First-principles data

| compound | symmetry | theory | result |
|---|---|---|---|
| Mg₂CdZnTe₄ | Pm, No. 6 | DFT-PBE | CBM effective mass 0.13 m0 |
| Y₂ScInN₄ | P2/m, No. 10 | DFT-r2SCAN | average volume per atom 13.4 Å^3/atom |